Crystal & System & Method & Remark & Result \\
\hline
a-Si$_3$N$_4$ surface model with NH$_2$ and NH terminations (areal densities of 4.3 and 4.3 nm⁻², respectively) & band of the antisymmetric N-H stretch of hydrogen-bonded NH2 bonded to Si (one mode per cell) at the reacting site after the step N-H* + HfCl4 → N-HfCl3* + HCl, 1.2 nm² cell & DFT (PBEsol) & such values missed their lab check in r2SCAN+rVV10; one small patch, and a learned potential made the glass; the product may have lower forms & harmonic vibrational wavenumber ν̃ 3481 1/cm \\
low-cristobalite SiO$_2$(101) (single-silanol coverage: 4.9 nm⁻²) & band of the Si-O stretch of OH bonded to Si (mixed with the motion of the slab's own bonds; bend of OH bonded to Si; the 2nd highest in wavenumber of 3 such; 2 modes per cell) at the reacting site after the step O-H* + Si(nPr)(OMe)3 → O-Si(OMe)3* + C3H8, 1.6 nm² cell & rev-vdW-DF2 & such values missed their lab check in r2SCAN+rVV10; the product may have lower forms & intensity-weighted band center in the harmonic approximation 936 1/cm \\
InGaZnO$_4$ (amorphous, surface OH: 6.9 nm⁻²) & band of the symmetric N-C stretch of CH2 bonded to C and N (mixed with the N-Si stretch of SiH2 bonded to N and O; rock of CH3 bonded to C; the lower in wavenumber of 2 such; one mode per cell) at the reacting site before the step O-SiH2(NEt2)* + H2O → O-SiH2(OH)* + HNEt2 (earlier: SiH2(NEt2)2 binds at O-H and loses NEt2 as HNEt2), 1.2 nm² cell & DFT (PBEsol) & such values missed their lab check in r2SCAN+rVV10; one small patch, and a learned potential made the glass & harmonic vibrational wavenumber ν̃ 645 1/cm \\
otherwise Cl-covered Si(001)-2×1 & band of the bend of SiH bonded to two Cl and Si (the higher in wavenumber of 2 such; one mode per cell) at the reacting site after the step SiHCl3(g) → SiHCl2* + Cl* (at the two atoms of one dimer (bare Si and bare Si)), 2.4 nm² cell & rev-vdW-DF2 & the product may have lower forms & harmonic vibrational wavenumber ν̃ 759 1/cm \\
hydroxylated monoclinic HfO2(-111), with 2.3 terminal OH and 2.3 bridging OH per nm² & band of the bend of OH bonded to two Hf (the highest in wavenumber of 3 such; one mode per cell) at the reacting site after the step O-H* + HfBr4 → O-HfBr3* + HBr, 1.3 nm² cell & r²SCAN+rVV10 & such values missed their lab check in r2SCAN+rVV10; the product may have lower forms & harmonic vibrational wavenumber ν̃ 1088 1/cm; harmonic freq. (deuterated, H → D) 789 1/cm \\
wurtzite gallium(III) nitride & Be$_{\mathrm{Ga}}$-V$_{\mathrm{N}}$ complex, charge +2, Cs symmetry, local vibrational mode: the highest of 5 & RPBE at r²SCAN's lattice & - & ω$_{harm}$ 835 1/cm \\
4H-silicon carbide & complex of Mg substituting for Si and vanadium substituting for Si, 4H polytype, charge 0, Cs symmetry, local vibrational mode: the 3rd highest of 3, mostly of atoms other than the defect's Mg, in a phonon gap & RPBE at r²SCAN's lattice & its lab check passed, but had no case like this & harmonic vibrational frequency (96-site supercell, single k-point) 660 1/cm \\
clean Ru(0001) & band of the C-O stretch of CO bonded to Ru (one mode per cell) at the reacting site after the step CoCp(CO)2 → Co(C5H5)(CO)* + CO*, 1.0 nm² cell & DFT (PBEsol) & such values missed their lab check in r2SCAN+rVV10; the product may have lower forms & harmonic vibrational wavenumber ν̃ 1962 1/cm \\